DFT results

Crystal; Symmetry; Case; Method; Remark; Result
monoclinic hafnium dioxide; P2_1/c, No. 14; point defect Sr_{Hf}, total spin moment of 1 μB in the -1 charge state and 0 μB in the -2 charge state; DFT-r2SCAN; "one charge is never the lowest (negative U); the host also self-traps holes; such energies were too low in their lab check"; vertical optical ionization energy, hole to the valence band, initial charge state -1 1.85 eV
nickel monoaluminide; Pm-3m, No. 221; (3 -1 1)-oriented surface, unreconstructed, vicinal to Al-ended (100), lowest-energy edge termination in PBEsol at midway chemical potentials, whose least coordinated atom is Al with 7 neighbours, with 1 fewer Al atom per period than the crystal and its terraces would have; r²SCAN+rVV10 on rescaled PBEsol geometries; not checked against measurements; surface energy γ (chemical potentials midway between the pure elements' limits) 2.4 J/m2
a-InGaZnO4 at a low density of 4.75 g/cm³; -; O atom (bonded to 1 In, 1 Ga and 1 Zn at 1.87 to 2.12 Å), defect-free quenched configuration #4; DFT-r2SCAN; "such values missed their lab check; a learned potential made the glass"; "NQCC C_Q for ¹⁷O 4.88 MHz; EFG tensor asymmetry 0.58"
Ge replacing one Si atom in the outermost atomic layer of the Si-terminated (112) surface of tetragonal MoSi2; -; -; rev-vdW-DF2; this method missed its lab check on pure metals; "reaction energy ΔE for host + Ge(s) → Ge-substituted host + Si(s) -0.18 eV; segregation energy ΔE_seg referenced to a like site 4.4 Å beneath the surface (negative values favour this site) -0.76 eV"
the reaction cyclo[CCH(O)CHCHCHCH]* + O* → cyclo[CCCH(O)CHCHCH]* + OH* on Rh(211); -; -; RPBE//rev-vdW-DF2; not checked against measurements; ΔE of reaction with adsorbates at infinite separation -0.31 eV
m-zirconium oxide; -; point defect Mg_{i}; DD-RSH-CAM; "a lower state may be missing; a charge may not be stable; this method missed its lab check on levels"; "E_ZPL (hole capture, initial charge +1) 5.42 eV; d_FC (hole capture, initial charge state +1) 0.98 eV; mean energy of the phonons coupled to hole capture by a centre of charge +1 72 meV; S (Huang–Rhys, lower bound) for h⁺ capture at q = +1 13.6; classical NMP hole-capture barrier (initial charge state +1) 4.99 eV; E_em (radiative h⁺ capture, initial charge +1) 4.43 eV"
Si2=N• dangling bond near the Si3N4/polar Al0.25Ga0.75N interfaces; -; 5.2 Å into the amorphous Si3N4 from interface 1, the metal face, (0001), of Al0.25Ga0.75N against Si3N4, total charge +1, reaction: N-H + H on an anion → bare N + H2; DFT-HSE06; "one path at one site in one model; the bonds that change differ from those named; not checked against measurements"; final-state energy minus the summed energies of the lone neutral dangling bond, gas-phase H2 and a hole at the Al0.25Ga0.75N valence band edge -1.63 eV
La-doped antipolar orthorhombic Pbca ZrO2 with 12.5% La on the cation sites and 3.12% charge-compensating O vacancies on the O sites; -; no applied stress, one SQS realization with cell contents Zr28La4O62; DFT-PBEsol; not checked against measurements; "pseudocubic lattice parameter, shortest axis 5.125 angstrom; intermediate pseudo-cubic cell parameter 5.177 angstrom; longest pseudocubic lattice constant 5.235 angstrom"